| crystal | symmetry | case | functional | remark | result |
|---|---|---|---|---|---|
| Au4 Ba3 Pd4 | I-42m | neutral interstitial H atom, 33-site supercell, all Δμ = 0 relative to the elemental phases | optB88-vdW | doubtful: it includes the strain energy of another functional's geometry | formation energy 0.1 eV |
| Zr6AuSn | Pm-3 | neutral Sn-on-Au antisite, 32-atom cell | TASK | - | density of states within about 0.4 eV of the Fermi level 0.771 states/eV per atom |
| Ir2Si | Pnma | Ge substituting for Si, 1 in 8 | GGA-PBEsol | - | substitution energy 1.2 eV |
| rhombohedral BiFeO3 | R3c | Lu substituting for Bi, 1 in 8 | GGA-PBEsol | - | substitution energy -5.4 eV |